vacuum-separated Hf0.5Zr0.5O2 (001) slab containing 8 cation planes and constructed from the non-centrosymmetric orthorhombic structure (space group Pca2_1), polar axis: c, ordering: alternate Hf and Zr planes, cell area: 26 Å², adsorbed per face: 2 H2O/cell, positive-to-negative face transfer: 1 H⁺/cell / one-shot HSE06 on r2SCAN+rVV10 orbitals and geometries (remark: this method missed its lab check; sensitive to the arrangement of H; the k-mesh can miss a band edge) / ionization energy from the bulk VBM at the positive polar surface 6.86 eV / ionisation potential from the bulk valence band maximum at the negatively polarised face 6.14 eV
vacuum-separated HfO2 (010) slab containing 8 cation planes and constructed from the non-centrosymmetric orthorhombic structure (space group Pca2_1), bare slab, polar direction along c / r2SCAN+rVV10 (remark: the same calculation in HSE06 missed its lab check; the k-mesh can miss a band edge) / ionisation energy from the bulk band edge (mean of both faces) 7.82 eV
isolated slab with 6 metal-atom layers built from bulk P21/c ZrO2 in the (010) orientation, clean film held at +3% biaxial lattice strain / r2SCAN+rVV10 (remark: not checked against measurements; the k-mesh can miss a band edge) / mean IE of the two faces 7.82 eV / depth of the conduction band minimum below the vacuum level, averaged over both faces 3.91 eV / computed bandgap (counting any surface states) 3.91 eV